Simulation summary

[r2SCAN meta-GGA] Sr2VWO6 (space group #225): D_calc = 6.84 g/cm³, cohesion energy = 6.25 eV per atom
[fully quasi-harmonic phonons in HSE06 (with r2SCAN's k-mesh correction)] BeGeN2 (space group I-42d): average linear thermal expansion coefficient at 300 K (HSE06, full QHA) = 3.7 ×10⁻⁶ K⁻¹
[r2SCAN meta-GGA] Bi2Ti2O7 (bismuth pyrotitanate) (space group #92): mean atomic volume = 12.9 Å³/atom
[r2SCANh] TaNbO5 (space group #9): calculated Eg = 4.16 eV